PBEsol run on MnMgO3 ilmenite finished: formation energy from the elements = -2.24 eV atom⁻¹
LDA run on ordered GeS0.5Se0.5, isolated sheet, +4% uniaxial strain along the shortest lattice vector, other dimensions fixed finished: ionization energy = 4.92 eV
PBE run on hexagonal close-packed wolfram (remark: without LO-TO splitting) finished: highest-frequency Γ mode without LO–TO splitting = 209 cm-1
r2SCAN run on trigonal PtSnS4 [P3m1, No. 156] (remark: doubtful: it includes the strain energy of another functional's geometry) finished: formation energy from the elements = -0.48 eV atom⁻¹